Simulation summary

monoclinic HfO₂ (space group #14), interstitial nitrogen, -1 charge state, on the oxygen site with 3 hafnium neighbors between 2.04 and 2.14 Å
functional: r2SCAN
Bader charge of O (one atom 1.5 Å from the defect's centre): -0.92 e
Bader charge of Hf (mean over 3 atoms 2.1 Å from the defect's centre): 2.60 e
Bader charge of O (one atom 2.5 Å from the defect's centre): -1.28 e
Bader charge of O (mean over 2 atoms 2.7 Å from the defect's centre, the lower in value of 2 sorts there): -1.35 e
Bader charge of O (mean over 2 atoms 2.7 Å from the defect's centre, the higher in value of 2 sorts there): -1.29 e
Bader charge of O (one atom 2.9 Å from the defect's centre): -1.36 e

monoclinic Ga₂O₃, germanium on the gallium site complexed with interstitial oxygen, -1 charge state, on the gallium site with 4 oxygen neighbors between 1.84 and 1.87 Å
functional: r2SCAN
Bader charge of O (one atom 2.9 Å from the defect's centre): -1.30 e
Bader charge of O (mean over 2 atoms 3.0 Å from the defect's centre): -1.29 e
Bader charge of Ga (one atom 3.0 Å from the defect's centre): 1.99 e
Bader charge of Ga (one atom 3.4 Å from the defect's centre): 1.91 e
Bader charge of O (one atom 3.5 Å from the defect's centre): -1.30 e
Bader charge of Ga (mean over 2 atoms 3.7 Å from the defect's centre): 2.00 e

monoclinic ZrO₂ (space group #14), carbon on the oxygen site complexed with germanium on the zirconium site, +2 charge state, on the oxygen site with 3 zirconium neighbors between 2.05 and 2.16 Å
functional: r2SCAN
Bader charge of O (one atom 2.1 Å from the defect's centre): -1.29 e
Bader charge of O (one atom 2.2 Å from the defect's centre): -1.30 e
Bader charge of O (mean over 3 atoms 2.3 Å from the defect's centre): -1.33 e
Bader charge of Zr (one atom 3.1 Å from the defect's centre): 2.61 e
Bader charge of O (one atom 3.1 Å from the defect's centre): -1.29 e
Bader charge of O (one atom 3.2 Å from the defect's centre): -1.31 e

HfZrO4 (space group Pc), Al on Hf's site next to interstitial H, polar orthorhombic phase, Hf and Zr in alternate (001) planes, charge 0
functional: r2SCAN
Bader charge of O (mean over 2 atoms 3.0 Å from the defect's centre): -1.33 e
Bader charge of Hf (one atom 3.2 Å from the defect's centre): 2.64 e
Bader charge of Zr (one atom 3.3 Å from the defect's centre): 2.67 e
Bader charge of Hf (one atom 3.4 Å from the defect's centre): 2.65 e
Bader charge of Zr (one atom 3.4 Å from the defect's centre): 2.65 e
Bader charge of O (one atom 3.6 Å from the defect's centre): -1.32 e

ZnGaInO₄ (space group #10), aluminum on the gallium site complexed with interstitial hydrogen, ordered rows of gallium and zinc, defect charge +1
functional: r2SCAN
Bader charge of O (one atom 1.0 Å from the defect's centre): -1.41 e
Bader charge of O (one atom 1.7 Å from the defect's centre): -1.42 e
Bader charge of O (mean over 2 atoms 2.5 Å from the defect's centre): -1.44 e
Bader charge of O (one atom 2.6 Å from the defect's centre): -1.37 e
Bader charge of Zn (mean over 2 atoms 2.7 Å from the defect's centre): 1.33 e
Bader charge of O (mean over 2 atoms 3.0 Å from the defect's centre): -1.29 e

α-cristobalite SiO₂(101) slab with single (Q3) silanols at a coverage of 4.9 nm⁻², surface O atom (bonded to Si, and to Mo of the adsorbate; 0.3 Å below the adsorbate-free surface's top heavy atom) beside the adsorbed product of the step O-MoCl4* + MeOH → O-MoCl3(OMe)* + HCl (earlier: MoCl5 binds at O-H and loses Cl as HCl), at a coverage of 0.61/nm²
functional: r2SCAN on r2SCAN+rVV10 geometries
remark: the product may have lower forms
Bader charge of O (ground state): -1.30 e
Bader charge of O (with the core hole, counting its charge): -0.81 e

wurtzite AlN (space group P63mc), O on N's site next to O on N's site, charge -2, atom: O with 3 Al at 1.74 to 1.87 Å, part of the defect
functional: r2SCAN
remark: leaves out electrons in basins with no nucleus
Bader charge of O (ground state): -1.69 e

A-La₂O₃, titanium on the lanthanum site, charge +1, atom: O with 1 Ti at 1.83 Å and 3 La at 2.43 Å, 1.8 Å from the defect
functional: r2SCAN
Bader charge of O (ground state): -1.27 e
change in the Bader charge of O (from the perfect crystal): 0.09 e

TiN(111) slab capped by a complete O plane in place of the next N plane, with one O–H bond per three capping O atoms, O atom (bonded to C and Hf; accepting an H bond from O; one of 4 alike) of intact adsorbed Hf(OMe)4, at a coverage of 1.08/nm²
functional: r2SCAN on r2SCAN+rVV10 geometries
remark: an idealized termination
Bader charge of O (ground state): -1.23 e
range of the initial-state O 1s shifts over the like atoms (highest less lowest): 0.28 eV

(0001) face of ruthenium with 25% of its hcp hollows filled by oxygen in a 2×2 superstructure, O atom (bonded to 2 O) of intact adsorbed O3, at a coverage of 0.99/nm²
functional: r2SCAN on r2SCAN+rVV10 geometries
remark: at best metastable, as a reacted form is lower
Bader charge of O (ground state): 0.01 e
Bader charge of O (with the core hole, counting its charge): -0.04 e
adsorbate's gain of Bader electrons with the core hole (which overstates the charge transfer): 0.92

orthorhombic Hf0.5Zr0.5O2 between TiN(111) electrodes, O atom (bonded to 2 Zr at 2.13 to 2.20 Å and 2 Hf at 2.15 to 2.23 Å; 3.6 Å into the orthorhombic Hf0.5Zr0.5O2 from the electrode's outer plane that the polarization points towards) in a stack
functional: r2SCAN
remark: one small model of the interface; the stack's own moments are left out
Bader charge of O (ground state): -1.39 e

tetragonal GeO₂, arsenic on the germanium site complexed with interstitial hydrogen, charge 0, atom: O with 1 H at 0.98 Å, 2 Ge at 1.92 Å, 1 As at 2.31 Å and 1 O at 2.44 Å, 1.0 Å from the defect
functional: r2SCAN
Bader charge of O (ground state): -1.29 e
change in the Bader charge of O (from the perfect crystal): 0.00 e

O(2×1)/Mo(110) with threefold-hollow adsorption at θ_O = 0.5, surface O atom (bonded to 3 Mo, and to Hf of the adsorbate; 0.1 Å above the adsorbate-free surface's top heavy atom; one of 2 alike) beside intact adsorbed HfF4, at a coverage of 0.89/nm²
functional: r2SCAN on r2SCAN+rVV10 geometries
Bader charge of O (ground state): -1.19 e
Bader charge of O (with the core hole, counting its charge): -0.80 e

HfN (space group Fm-3m), O trapped at a vacancy of N, O next to 6 Hf
functional: r2SCAN
Bader charge of O: -1.52 e
Bader volume of O: 11.3 Å³

added oxygen atom in amorphous W₂C, single-cell value, site of lowest energy, neighbors W (2.04 Å), W (2.07 Å), W (2.09 Å), W (2.10 Å)
functional: r2SCAN
remark: a learned potential made the glass
Bader charge of O: -1.24 e
rough partial volume of O: 7.4 Å³
largest displacement of a host atom (one of W): 0.40 Å

bare Cu2O(111), surface O atom (bonded to H and 3 Cu; 0.1 Å below the adsorbate-free surface's top heavy atom) beside reacted HCl (split into Cl (on Cu) and H (on O)), coverage 0.81 per nm²
functional: r2SCAN on r2SCAN+rVV10 geometries
remark: another termination may be more stable; the surface is metastable, as it has a lower form; includes a rearrangement of the slab; other products may be lower
Bader charge of O (ground state): -1.23 e
Bader charge of O (with the core hole, counting its charge): -0.85 e

α-Al2O3 (space group R-3c), Ge on Al's site, charge -1
functional: r2SCAN
Bader charge of O (mean over 2 atoms 4.2 Å from the defect's centre): -1.68 e

Si₀.₅Ge₀.₅(100) slab with one Si-bound OH and one Ge-bound H per dimer, alternating between the two sides of the row, surface O atom (bonded to 2 H; accepting an H bond from O, donating an H bond to O; 0.4 Å above the adsorbate-free surface's top heavy atom) beside reacted H2O2 (split into O (on Si), OH (on Si) and H2O (with OH from the slab, with no bond to the surface)), at a coverage of 0.82/nm²
functional: r2SCAN on r2SCAN+rVV10 geometries
remark: one random arrangement of the alloy; other products may be lower
Bader charge of O (ground state): -1.29 e
Bader charge of O (with the core hole, counting its charge): -0.92 e

tetragonal TiSrO₃, yttrium on the titanium site, charge state -1
functional: r2SCAN
Bader charge of O (mean over 6 atoms 2.1 Å from the defect's centre): -1.32 e
Bader charge of Sr (mean over 2 atoms 3.4 Å from the defect's centre): 1.62 e
Bader charge of Sr (mean over 6 atoms 3.5 Å from the defect's centre): 1.61 e
Bader charge of Ti (mean over 3 atoms 3.9 Å from the defect's centre): 2.29 e

wurtzite ZnO, yttrium on the zinc site, charge +1, atom: O with 4 Zn at 2.00 to 2.06 Å and 1 Y at 2.97 Å, 3.0 Å from the defect
functional: r2SCAN
Bader charge of O (ground state): -1.30 e
change in the Bader charge of O (from the perfect crystal): -0.03 e

bixbyite In2O3 (space group Ia-3), C on O's site next to interstitial H, charge +1
functional: r2SCAN
Bader charge of O (one atom 4.8 Å from the defect's centre): -1.28 e

rutile (TiO₂), gallium on the titanium site, charge -1, atom: O with 2 Ti at 1.90 to 1.94 Å and 1 Ga at 1.97 Å, 2.0 Å from the defect
functional: r2SCAN
Bader charge of O (ground state): -1.19 e
change in the Bader charge of O (from the perfect crystal): -0.02 e

TiN(001)/HfO₂(010)/TiN(001) heterostructure with HfO₂ in the monoclinic phase, O atom (bonded to 1 Hf at 1.93 Å, 1 Ti at 2.00 Å and 1 La at 2.18 Å; bonded to the added La; 1.9 Å into the monoclinic HfO2(010) from the electrode's outer plane) at La on Hf's site (2.8 Å into the monoclinic HfO2(010) from the electrode's outer plane) in a stack
functional: r2SCAN
remark: one small model of the interface; the stack has a lower, rebuilt form
Bader charge of O (ground state): -1.28 e
gain of electrons on the atom with a core hole (in the bands within about 1 eV of the Fermi level): -0.01

pristine MgO(100), O atom (bonded to C, and to Mg of the surface; accepting an H bond from O) of intact adsorbed acetylacetone (enol), at a coverage of 0.71/nm²
functional: r2SCAN on r2SCAN+rVV10 geometries
remark: at best metastable, as a reacted form is lower; less sure, as electrons probably drifted into a level that the hole pulls down
Bader charge of O (with the core hole, counting its charge): -0.74 e
adsorbate's gain of Bader electrons with the core hole (which overstates the charge transfer): 0.15

TaN (space group P-6m2), O trapped at a vacancy of N, O next to 6 Ta and 8 N
functional: r2SCAN
Bader charge of O: -1.32 e
Bader volume of O: 9.2 Å³

alpha-SnO (space group P4/nmm), interstitial H next to interstitial H, charge 0, atom: O with 4 Sn at 2.19 to 2.25 Å, 2.3 Å from the defect
functional: r2SCAN
Bader charge of O (ground state): -1.31 e
change in the Bader charge of O (from the perfect crystal): 0.01 e

TiSi (space group #62), O at a vacancy trap on the Si sublattice, O adjacent to 5 Ti
functional: r2SCAN
Bader charge of O: -1.32 e
Bader volume of O: 11.1 Å³

sinoite (Si₂N₂O), nitrogen antisite on the oxygen site complexed with an oxygen antisite on the nitrogen site, charge -2, atom: O with 3 Si at 1.76 to 2.27 Å, part of the defect
functional: r2SCAN
Bader charge of O (ground state): -1.62 e
change in the Bader charge of O (from the perfect crystal): 0.02 e